Computed values

CaAgBi in P63mc, interstitial H
functional: DFT-HSE06
transition level above valence band (0/-1): 0.00 eV
transition level below conduction band (0/-1): 0.13 eV

CsSmS2 in R-3m, (10-11) surface, ending in half a plane of Cs over S
functional: r2SCAN+rVV10
remark: 4f levels left out
filled surface states above valence top: 0.15 eV
tensile surface stress averaged over directions: 0.3 N/m

VBiCa2O6 in #36, hole self-trapping
functional: DFT-r2SCAN
trapping energy: 0.37 eV
level above valence band: 0.96 eV
distortion energy: 0.59 eV

Gd2IrO6 in P212121, (001) surface, ending in O over O, O and Ir
functional: DFT-r2SCAN
surface energy: 1.32 J/m²

Y5Al3C4 in P4/mbm, (210) surface, ending in Al (out of AlC) over Y2Al (out of Y3Al), C (out of AlC) and C
functional: DFT-r2SCAN
work function: 3.57 eV

Y2Se3 in #70, Ca_Y defect, site 16g at 0.12 0.12 0.38
functional: r2SCAN+rVV10 with HSE06 band edges
transition level above valence band (0/-1): 0.04 eV
transition level below conduction band (0/-1): 2.03 eV

LiSbF6 in #148, V_F defect, in the growth that favours it most
functional: r2SCAN with HSE06 band edges
formation energy with Fermi level in mid gap: 0.86 eV

beta-NaFeO2-type MgSiN2, migration of the magnesium vacancy, ion charge: 2, path: the easiest
functional: r2SCAN on a learned potential's paths
migration barrier: 0.58 eV